First-principles data

Calculations on an O atom (bonded to 2 In and 1 Ga; 3.41 Å from the defect) at interstitial H (charge +1; as a hydroxyl; nearest metals Zn at 2.6 Å, In at 2.7 Å, In at 2.8 Å, Ga at 3.2 Å and Ga at 3.2 Å) in low-density amorphous InGaZnO₄ (5.53 g/cm³) with HSE06 on r2SCAN geometries (remark: such values missed their lab check; a learned potential made the glass; includes a lasting rearrangement of the glass) yield a ¹⁷O NMR quadrupolar coupling parameter C_Q of 5.35 MHz.